compound  symmetry  method  result
In2Mg2S5  P-3m1, No. 164  HSE06 hybrid DFT  calculated least direct gap 2.07 eV; calculated band gap with spin-orbit coupling 2.04 eV
BiNaTe2  I4_1/amd, No. 141  r2SCAN meta-GGA  calculated least direct gap 0.63 eV
MgAl(HPO4)(PO4)·2H2O  P2_1, No. 4  HSE06 hybrid DFT  calculated least direct gap 7.36 eV
MoNb2O6  P-31m, No. 162  HSE06 hybrid DFT  calculated least direct gap 1.17 eV